Calculated properties

We ran rSCAN on Sr2AuGe (Amm2) (on the lattice of Sr2IrGe) and found that its average DOS within approximately ±0.2 eV of the Fermi level is 0.625 states/eV per atom and its Fermi velocity averaged over the Fermi surface is 3.782 10⁵ m/s.

We ran HISS on rock-salt indium(II) telluride (ε_[111] = -1%, uniaxial) and found that its average DOS within approximately ±0.2 eV of the Fermi level is 0.438 states/eV per atom, its Fermi velocity averaged over the Fermi surface is 10.22 10⁵ m/s, its elastic strain energy is 0.471 meV atom⁻¹ and its σ (uniaxial, tension positive) is -0.381 GPa.

When AgCuZnAl (P4mm, tetragonal) is calculated with r2SCAN meta-GGA, the average DOS within approximately ±0.2 eV of the Fermi level is 0.176 states/eV per atom, the Fermi velocity averaged over the Fermi surface is 11.75 10⁵ m/s, the direction-averaged ω_p is 7.402 eV, the in-plane Drude plasma frequency is 7.784 eV, the Drude plasma energy ħω_p along the c axis is 6.574 eV and the ρ × λ (directional average) is 11.86 10⁻¹⁶ Ω m².

We ran r2SCAN-L on YPtGe3 (I4mm, tetragonal) and found that its average DOS within approximately ±0.2 eV of the Fermi level is 0.282 states/eV per atom.